First-principles data

Compound	Case	Functional	Remark	Result
amorphous In-Ga oxide (In:Ga = 1:2)	O atom (neighbours Ga at 1.88 Å (which has 4 O), Ga at 1.96 Å (6 O), Ga at 2.12 Å (4 O), In at 2.24 Å (6 O); 2.52 Å from the defect) at an O vacancy holding two H (charge 0; as two H on metals; the missing O was bonded to 3 Ga; nearest metals Ga at 1.9 Å, Ga at 2.3 Å, Ga at 2.4 Å, Ga at 2.9 Å and Ga at 3.0 Å)	r2SCAN	such values missed their lab check; a learned potential made the glass; the sign means little, as η is near 1	¹⁷O C_Q -2.37 MHz; quadrupolar asymmetry 0.94
In-Ga-Zn oxide (amorphous, 1:4:1 metal atomic ratio)	O atom (bonded to 1 In and 2 Ga; 3.49 Å from the defect) (the lower in coupling of 2 such) at interstitial H (charge -1; as a hydroxyl; nearest metals Ga at 2.3 Å, Ga at 2.5 Å, Ga at 2.5 Å, Ga at 2.9 Å and In at 3.3 Å)	r2SCAN	such values missed their lab check; a learned potential made the glass; metals trap two of the electrons, and in HSE06 such forms are almost never as stable as charge +1; includes a lasting rearrangement of the glass	¹⁷O C_Q 4.57 MHz; quadrupolar asymmetry 0.64
a-In-Zn-O (cation ratio In:Zn = 1:5)	O atom (bonded to 2 In and 2 Zn; 2.62 Å from the defect) at interstitial H (charge +1; as a hydroxyl; nearest metals Zn at 2.4 Å, Zn at 2.5 Å, Zn at 2.5 Å, Zn at 2.6 Å and In at 2.7 Å)	LAK on r2SCAN geometries	such values missed their lab check; a learned potential made the glass	¹⁷O C_Q 2.83 MHz
amorphous In-Ga oxide (In:Ga = 1:5)	O atom (bonded to 2 Ga; 3.18 Å from the defect) at an O vacancy (charge 0; the missing O was bonded to 1 In and 2 Ga; nearest metals Ga at 1.3 Å, Ga at 1.8 Å, In at 2.4 Å, Ga at 3.3 Å and Ga at 3.6 Å)	LAK on r2SCAN geometries	such values missed their lab check; a learned potential made the glass	¹⁷O C_Q -4.97 MHz
In-Ga-Zn oxide (amorphous, 3:2:1 metal atomic ratio)	O atom (bonded to 2 In, 1 Ga and 1 Zn; 3.88 Å from the defect) at an O vacancy holding two H (charge +2; as one H on metal and a hydroxyl; the missing O was bonded to 2 In, 1 Ga and 1 Zn; nearest metals Zn at 1.8 Å, Ga at 1.9 Å, In at 2.8 Å, In at 2.8 Å and In at 3.2 Å)	r2SCAN	such values missed their lab check; a learned potential made the glass	¹⁷O C_Q 2.57 MHz; quadrupolar asymmetry 0.86
In-Ga-Zn oxide (amorphous, 2:1:3 metal atomic ratio)	O atom (bonded to 2 In and 2 Zn; 3.22 Å from the defect) at an O vacancy (charge +2; the missing O was bonded to 3 In and 1 Zn; nearest metals In at 2.3 Å, In at 2.3 Å, In at 2.4 Å, Zn at 2.8 Å and Zn at 3.3 Å)	LAK on r2SCAN geometries	such values missed their lab check; a learned potential made the glass; the sign means little, as η is near 1	¹⁷O C_Q -1.09 MHz
In-Ga-Zn oxide (amorphous, 2:2:1 metal atomic ratio)	O atom (bonded to 3 In and 1 Ga; 3.87 Å from the defect) at interstitial H (charge -1; as a hydroxyl; nearest metals In at 2.6 Å, Ga at 2.7 Å, In at 2.8 Å, Ga at 2.8 Å and In at 2.8 Å)	HSE06 on r2SCAN geometries	such values missed their lab check; a learned potential made the glass; metals trap two of the electrons, and in HSE06 such forms are almost never as stable as charge +1; includes a lasting rearrangement of the glass	¹⁷O C_Q 2.99 MHz
a-In-Zn-O (cation ratio In:Zn = 2:1)	O atom (bonded to 4 In; 3.46 Å from the defect) at interstitial H (charge +1; as a hydroxyl; nearest metals In at 2.6 Å, In at 2.6 Å, In at 2.7 Å, Zn at 2.8 Å and Zn at 2.9 Å)	LAK on r2SCAN geometries	such values missed their lab check; a learned potential made the glass	¹⁷O C_Q 3.14 MHz
amorphous In-Ga-Zn oxide (In:Ga:Zn = 3:1:1)	O atom (bonded to 4 In at 2.05 to 2.53 Å), defect-free, quenched sample 7	r2SCAN	such values missed their lab check; a learned potential made the glass	¹⁷O C_Q -2.41 MHz; quadrupolar asymmetry 0.38
amorphous In-Ga-Zn oxide (In:Ga:Zn = 1:2:1)	O atom (bonded to 2 Ga and 2 Zn; to 2 Ga and 1 Zn without the defect; 2.58 Å from the defect) at an O vacancy holding two H (charge +2; as one H on metal and a hydroxyl; the missing O was bonded to 2 Ga and 1 Zn; nearest metals Ga at 1.7 Å, Zn at 2.1 Å, Ga at 2.9 Å, Ga at 3.1 Å and Zn at 3.3 Å)	HSE06 on r2SCAN geometries	such values missed their lab check; a learned potential made the glass; includes a lasting rearrangement of the glass; the sign means little, as η is near 1	¹⁷O C_Q 3.47 MHz
a-In-Ga-O (cation ratio In:Ga = 2:1)	O atom (bonded to 3 In at 2.07 to 2.20 Å), defect-free, quenched sample 4	HSE06 on r2SCAN geometries	such values missed their lab check; a learned potential made the glass	¹⁷O C_Q 2.76 MHz
In-Ga-Zn oxide (amorphous, 1:1:4 metal atomic ratio)	O atom (bonded to 4 Zn; 3.00 Å from the defect) at an O vacancy holding one H (charge -1; as H on metal; the missing O was bonded to 1 Ga and 2 Zn; nearest metals Ga at 1.6 Å, Zn at 1.7 Å, Zn at 2.3 Å, Zn at 3.1 Å and Zn at 3.2 Å)	HSE06 on r2SCAN geometries	such values missed their lab check; a learned potential made the glass; metals trap two of the electrons, and in HSE06 such forms are almost never as stable as charge +1	¹⁷O C_Q -2.19 MHz
a-Ga-Zn-O (cation ratio Ga:Zn = 1:1)	O atom (bonded to 2 Ga and 1 Zn; 1.71 Å from the defect) at interstitial H (charge -1; as a hydroxyl; nearest metals Zn at 2.4 Å, Ga at 2.5 Å, Ga at 2.6 Å, Zn at 2.7 Å and Ga at 3.0 Å)	r2SCAN	such values missed their lab check; a learned potential made the glass; metals trap two of the electrons; includes a lasting rearrangement of the glass	¹⁷O C_Q 3.85 MHz; quadrupolar asymmetry 0.50
amorphous In-Ga-Zn oxide (In:Ga:Zn = 5:1:6)	O atom (bonded to 2 In and 2 Zn; to 1 In and 3 Zn without the defect; 2.56 Å from the defect) at an O vacancy holding two H (charge 0; as two H on metals; the missing O was bonded to 1 In and 2 Zn; nearest metals Zn at 1.9 Å, In at 2.1 Å, Zn at 2.1 Å, Zn at 2.8 Å and Zn at 3.0 Å)	r2SCAN	such values missed their lab check; a learned potential made the glass; includes a lasting rearrangement of the glass; the sign means little, as η is near 1	¹⁷O C_Q -1.48 MHz; quadrupolar asymmetry 0.96
a-Ga-Zn-O (cation ratio Ga:Zn = 1:5)	O atom (bonded to 1 Ga and 3 Zn at 1.88 to 2.02 Å), defect-free, quenched sample 7	r2SCAN	such values missed their lab check; a learned potential made the glass	¹⁷O C_Q -3.34 MHz; quadrupolar asymmetry 0.30
amorphous Ga-Zn oxide (Ga:Zn = 1:2)	O atom (neighbours Zn at 1.87 Å (which has 4 O), Ga at 1.91 Å (3 O), Zn at 2.00 Å (4 O), Zn at 2.14 Å (5 O); 2.58 Å from the defect) at an O vacancy holding one H (charge -1; as H on metal; the missing O was bonded to 1 Ga and 3 Zn; nearest metals Zn at 1.7 Å, Ga at 1.9 Å, Zn at 1.9 Å, Zn at 2.0 Å and Zn at 3.5 Å)	r2SCAN	such values missed their lab check; a learned potential made the glass; it may ionize in a larger cell; metals trap two of the electrons, and in HSE06 such forms are almost never as stable as charge +1	¹⁷O C_Q -3.19 MHz; quadrupolar asymmetry 0.81